Calculated properties

- MgNiGeO$_4$ in No. 62, neutral V$_{O}$, μ_O at the O-rich limit: r2SCAN+U E$_{form}$ 4.12 eV
- BaYAuSe3 in Cmcm, neutral Se vacancy, Se-rich: HSE06 E$_{form}$ 1.80 eV
- Zn$_2$GaO$_2$N in No. 36, neutral V$_{Zn}$, μ_Zn at the Zn-rich limit: r2SCAN E$_{form}$ 5.07 eV
- Ba$_3$Pd$_2$Zn$_3$ in No. 63, neutral V$_{Zn}$, μ_Zn at the Zn-rich limit: r2SCAN E$_{form}$ 0.59 eV
- AgGaSnSe$_4$ in No. 82, neutral V$_{Se}$, μ_Se at the Se-rich limit: r2SCAN E$_{form}$ 1.85 eV
- Mn4Co3 in R-3, neutral Co vacancy, Co-rich: r2SCAN E$_{form}$ 2.39 eV
- CuHg$_2$AlTe$_4$ in No. 121, neutral V$_{Hg}$, μ_Hg at the Hg-rich limit: r2SCAN+rVV10 E$_{form}$ 0.82 eV
- β-NaFeO2-type magnesium tin nitride, neutral V$_{N}$, μ_N at the N-rich limit: r2SCAN+rVV10 E$_{form}$ 2.02 eV
- Ho$_2$TeS$_2$ in No. 164, neutral V$_{S}$, μ_S at the S-rich limit: r2SCAN E$_{form}$ 4.39 eV
- sodium antimony disulfide (NaSbS$_2$) in No. 12, neutral V$_{S}$, μ_S at the S-rich limit: r2SCAN E$_{form}$ 1.88 eV
- BiCoS in P213, neutral Bi vacancy, Bi-rich: r2SCAN+rVV10 E$_{form}$ 1.96 eV
- CsBi5Te8 in C2/m, neutral Bi vacancy, Bi-rich: r2SCAN+rVV10 E$_{form}$ 2.22 eV
- SrLa$_8$Ir$_4$ in No. 12, neutral V$_{Ir}$, μ_Ir at the Ir-rich limit: r2SCAN E$_{form}$ 2.12 eV
- InAl$_2$N$_3$ in No. 36, neutral V$_{N}$, μ_N at the N-rich limit: r2SCAN E$_{form}$ 3.82 eV
- Li$_2$TiVO$_5$ in No. 129, neutral Vac$_{Ti}$, μ_Ti at the Ti-rich limit: r2SCAN+U E$_{form}$ 7.45 eV
- LiAlGeSe4 in I-4, neutral Se vacancy, Se-rich: r2SCAN E$_{form}$ 2.24 eV
- Mg$_2$SiSe$_4$ in No. 82, neutral V$_{Se}$, μ_Se at the Se-rich limit: r2SCAN E$_{form}$ 3.13 eV
- Fe$_2$Co$_5$ in No. 12, neutral V$_{Co}$, μ_Co at the Co-rich limit: r2SCAN E$_{form}$ 1.74 eV
- ZnSiAsP in No. 9, neutral V$_{Zn}$, μ_Zn at the Zn-rich limit: r2SCAN E$_{form}$ 3.00 eV
- La$_3$Pt$_8$Ga$_3$ in No. 12, neutral V$_{La}$, μ_La at the La-rich limit: r2SCAN E$_{form}$ 4.81 eV
- LiPr$_2$Ir$_2$ in No. 71, neutral V$_{Ir}$, μ_Ir at the Ir-rich limit: PBEsol E$_{form}$ 1.45 eV
- Sn$_2$Te$_3$ in No. 166, neutral V$_{Sn}$, μ_Sn at the Sn-rich limit: r2SCAN E$_{form}$ 1.36 eV
- Ni2CrO2(BO3) in Pbam, neutral O vacancy, O-rich: r2SCAN+U E$_{form}$ 5.12 eV
- Zr7N8 in P-1, neutral N vacancy, N-rich: r2SCAN E$_{form}$ 3.68 eV
- LiAgV$_2$O$_4$F$_4$ in No. 13, neutral Vac$_{O}$, μ_O at the O-rich limit: r2SCAN+rVV10 E$_{form}$ 3.11 eV
- La$_3$Rh$_4$Ge$_4$ in No. 71, neutral V$_{La}$, μ_La at the La-rich limit: r2SCAN E$_{form}$ 4.39 eV
- Y2CuAg in P4/mmm, neutral Cu vacancy, Cu-rich: r2SCAN E$_{form}$ 1.12 eV
- Tb$_6$HgSe$_4$ in No. 12, neutral V$_{Se}$, μ_Se at the Se-rich limit: r2SCAN+rVV10 E$_{form}$ 4.73 eV
- Sc$_2$MnFe$_3$ in No. 166, neutral V$_{Fe}$, μ_Fe at the Fe-rich limit: r2SCAN E$_{form}$ 2.12 eV
- La$_3$AlTe$_6$ in No. 36, neutral V$_{La}$, μ_La at the La-rich limit: r2SCAN+rVV10 E$_{form}$ 6.44 eV
- Cs$_2$CdTe$_2$ in No. 72, neutral V$_{Te}$, μ_Te at the Te-rich limit: r2SCAN+rVV10 E$_{form}$ 2.83 eV
- RuTeSe in P213, neutral Se vacancy, Se-rich: r2SCAN E$_{form}$ 3.45 eV